Relaxed structures from a DFT study of the gas-phase addition WOF4 + SiH3N(CH3)2 → W(N(CH3)2)(SiH3O)F4

They can include metastable forms and fragments. Learned potentials proposed many of the starting structures.

A free molecule (2 C, 4 F, 9 H, 1 N, 1 O, 1 Si and 1 W atoms, singlet), relaxed in ωB97X-D3(BJ):
19
pbc="F F F"
W -0.615 -1.058 0.111
C 1.589 0.794 -0.719
H 0.766 1.13 -1.361
H 2.415 0.444 -1.361
H 1.944 1.647 -0.116
N 1.152 -0.289 0.161
C 2.224 -0.76 1.039
H 3.058 -1.153 0.435
H 2.593 0.077 1.655
H 1.861 -1.555 1.701
F -0.552 -1.26 -1.748
F 0.116 -2.767 0.309
F -2.31 -1.898 0.1
F -0.731 -1.008 1.974
O -1.446 0.581 -0.119
Si -2.751 1.56 -0.447
H -3.771 0.766 -1.168
H -2.264 2.68 -1.286
H -3.279 2.069 0.839

The reactants' complex (2 C, 4 F, 9 H, 1 N, 1 O, 1 Si and 1 W atoms, singlet), relaxed in ωB97X-D3(BJ):
19
pbc="F F F"
W 1.394 0.927 0.948
F 1.707 -0.71 1.786
F 1.086 2.324 -0.248
F 2.406 0.157 -0.515
F 2.869 1.734 1.704
O 0.146 1.383 2.007
C -0.353 0.349 -1.59
H -1.104 -0.241 -2.138
H -0.662 1.4 -1.562
H 0.617 0.277 -2.098
N -0.22 -0.18 -0.202
C 0.076 -1.639 -0.283
H 1.064 -1.783 -0.739
H 0.082 -2.076 0.722
H -0.692 -2.137 -0.896
Si -1.795 0.04 0.653
H -2.766 -0.727 -0.174
H -2.156 1.469 0.633
H -1.701 -0.568 1.991

A free molecule (2 C, 4 F, 9 H, 1 N, 1 O, 1 Si and 1 W atoms, singlet), relaxed in ωB97X-V:
19
pbc="F F F"
W -0.604 -1.054 0.082
C 1.604 0.784 -0.726
H 0.791 1.11 -1.389
H 2.442 0.427 -1.351
H 1.948 1.648 -0.131
N 1.156 -0.285 0.162
C 2.205 -0.753 1.062
H 3.048 -1.166 0.479
H 2.576 0.088 1.674
H 1.824 -1.535 1.732
F -0.513 -1.233 -1.775
F 0.126 -2.763 0.274
F -2.291 -1.905 0.043
F -0.738 -1.021 1.942
O -1.447 0.581 -0.139
Si -2.764 1.56 -0.424
H -3.836 0.748 -1.043
H -2.322 2.639 -1.34
H -3.203 2.129 0.871
